Calculated properties

At the rev-vdW-DF2 level, hexagonal BN (P-6m2, no. 187) (+1% biaxial strain in the (0001) plane) shows a lowest q = 0 optical phonon frequency ν_opt (minus sign if imaginary) of 52.09 cm-1.

At the HSE06 hybrid DFT level, cubic CaTiO3 shows a computed smallest valence-to-conduction band gap at the same k-point of 3.754 eV. Experiment gives CaTiO3 (orthorhombic perovskite, Pnma) a smallest direct gap of 3.5 eV (Gamma-Gamma, approximate).

According to PBE+D3(BJ), hexagonal TaWS4 (P-6m2, no. 187) (-2% biaxial strain in the (0001) plane) has an average volume per atom of 17.5 Å^3/atom.

At the PET-OMat-S (machine-learned potential) level, orthorhombic ordered W0.6Mo0.4 (Fmmm, no. 69) (-2% biaxial strain in the (001) plane) shows an average volume per atom of 15.7 Å^3/atom.

At the MACE-MPA-0 (machine-learned potential) level, Mg2Cd3HgTe6 (Cm) (+1% biaxial strain in the (100) plane) shows an average volume per atom of 36.4 Å^3/atom.

At the DFT (PBE) level, orthorhombic InGaAsSb (P2221, no. 17) shows a lowest q = 0 optical phonon frequency ν_opt (minus sign if imaginary) of 43.23 cm-1.

At the PET-OMAD-S (machine-learned potential) level, NiCdO4 (Imma) shows an average volume per atom of 14.5 Å^3/atom.

At the SevenNet-l3i5 (machine-learned potential) level, Ti3Sn (Pm-3m) (-1.5% uniaxial strain along [001]) (remark: without LO-TO splitting) shows a highest Γ-point phonon frequency of 190 cm-1.